Computed values

An ordered monolayer of the thiol C18H38S (R-SH → RS* + ½ H2, R = octadecyl) on clean Re(0001) single-crystal surface was studied in optB88-vdW on rev-vdW-DF2 geometries (remark: this kind of calculation missed its lab check), where its most stable coverage by energy per molecule (among 3.81, 4.36 and 5.08) equals 4.36 molecules/nm².
Within rev-vdW-DF2, an ordered monolayer of the alcohol C8H18O (R-OH → RO* + ½ H2, R = octyl) on clean Rh(111) single-crystal surface (remark: this kind of calculation missed its lab check) is found to have a most stable coverage by energy per molecule (among 4.02, 4.6 and 5.36) of 4.02 molecules/nm².